Simulation summary

When hexagonal Cd2SSe (P-6m2, no. 187) ((0001)-plane biaxial strain: +1.2%) is calculated with DFT-HSE06, the theoretical E_g (direct) is 0.651 eV. When trigonal InAl2P3 (P3m1, no. 156) (in the InAl2As3 lattice) is calculated with PBE0@PBE, the theoretical E_g (direct) is 2.819 eV.